HSE06 on r²SCAN geometries run on low-density amorphous InGaZnO4 (5.24 g/cm³), O atom (bonded to 1 In, 1 Ga and 2 Zn at 1.94 to 2.16 Å), defect-free, melt-quenched sample 1 (remark: such values missed their lab check; a learned potential made the glass; the sign means little, as η is near 1) finished: quadrupole coupling C_Q of ¹⁷O = 2.93 MHz